Calculated properties

At the PBEsol+D3 level, monoclinic AsGaInP [Pm, no. 6] (biaxially strained by +1.5% in the (100) plane) shows a computed Eg of 0.15 eV.
According to PBEsol, thortveitite-type As₂Mg₂O₇ [C2/m, no. 12] (under uniaxial strain of +1.6% in the [100] direction) has a strain energy per atom of 0.770 meV per atom and a uniaxial tensile stress (negative in compression) of 1.503 GPa.
According to PBE, Cd4MnTe5 [Imm2] has a ρ_calc of 5.437 g cm⁻³, an average nearest-neighbour interatomic distance of 2.802 angstrom, a cell length a of 4.635 angstrom, a cell parameter along the b axis of 23.09 angstrom, a length of lattice vector c of 6.522 angstrom and an average Mn-site bond length (4 nearest neighbors) of 2.736 angstrom.
According to MS2, SnGeSi [P3m1] has a mean density of states in a window of roughly ±0.2 eV centred on EF of 0.015 states/eV per atom.
At the PBEsol level, hexagonal O₂Si [P6₂22, no. 180] (uniaxial ε_[0001] = +2%, ε⊥ = 0) shows an effective mass of electrons of 0.52 m_0. Measurements on O2Si (amorphous) find an electron mass of 0.5 m_e (film, tunnelling effective mass, thermally grown thin oxide, Fowler-Nordheim tunnelling).
At the SevenNet-0+D3(BJ) (machine-learned potential) level, BiSb3SeTe5 [Cm] (-4.5% biaxial strain in the (100) plane) shows a strain energy per atom of 21.21 meV per atom and an average in-plane stress (tensile positive) of -2.447 GPa.
According to GFN1-xTB (tight binding), GaB7N4P4 [Pmm2] (at 3 GPa) (remark: doubtful: so small a gap may close between the k-points) has a computed Eg of 0.08 eV.
According to PBE, orthorhombic ScTi₂V [Pmm2, no. 25] (keeping the ScHf₂V lattice) has an average nearest-neighbour interatomic distance of 2.931 angstrom and an average Ti-site bond length (12 nearest neighbors) of 3.088 angstrom.